Computed values

* reaction Rh(C2H4)2(Cp)* → Rh(C2H4)(Cp)* + C2H4* on Rh(211) precovered with 1.7 (Cp) per nm², lateral cell area: 1.78 nm²: harmonic transition-state theory on optB88-vdW//rev-vdW-DF2 (remark: the same calculation in rev-vdW-DF2 missed its lab check on clean surfaces' barriers; the layer rearranges into a higher form than its reference, and a lower one may exist; the search may have missed a lower arrangement of the layer; may be too fast, as any rise to the separated fragments isn't counted) log10 of the reactive uptake coefficient at 300 °C, excluding site blocking by the layer 0.0
* the reaction Mo((CH3)3CN)2(N(CH3)2)2* → Mo((CH3)3CN)(N(CH3)2)2* + (CH3)3CN* on Mo(321) precovered with 7.8 O per nm², 1.67 nm² cell: harmonic transition-state theory on r²SCAN+rVV10//rev-vdW-DF2 (remark: the same calculation in rev-vdW-DF2 missed its lab check on clean surfaces' barriers; may be too fast, as any rise to the separated fragments isn't counted) log10 of the reactive uptake coefficient at 300 °C, excluding site blocking by the layer 0.0
* reaction Ir(CH2CHCHCH2)(Cp)* → Ir(cyclo[CCHCHCHCH])(CH2CHCHCH2)* + H* on Ir(111) precovered with 1.9 (Cp) per nm², lateral cell area: 1.61 nm²: harmonic transition-state theory on RPBE//rev-vdW-DF2 (remark: the layer has a lower arrangement that the search missed; any barrier to entering the layer is left out; may be too fast, as any rise to the separated fragments isn't counted) log10 of the reactive uptake coefficient at 300 °C, excluding site blocking by the layer -14.7